First-principles data

r²SCAN+rVV10 run on CdMg4Se5 in P3m1 finished: mean Bader basin volume V_Bader of Mg = 6.8 Å3, mean Bader basin volume V_Bader of Cd = 21.6 Å3, mean Bader basin volume V_Bader of Se = 43.3 Å3
r²SCAN+rVV10 run on Y3SbS in Cmcm finished: mean Bader basin volume V_Bader of Y = 19.5 Å3, mean Bader basin volume V_Bader of Sb = 42.0 Å3, mean Bader basin volume V_Bader of S = 27.3 Å3
r²SCAN run on RuY2B6 in Pbam finished: mean Bader basin volume V_Bader of Y = 12.5 Å3, mean Bader basin volume V_Bader of Ru = 15.0 Å3, mean Bader basin volume V_Bader of B = 9.4 Å3
r²SCAN+U+rVV10 run on Ti3TeCl7 in P3m1 finished: mean Bader basin volume V_Bader of Ti = 10.0 Å3, mean Bader basin volume V_Bader of Te = 39.9 Å3, mean Bader basin volume V_Bader of Cl = 29.9 Å3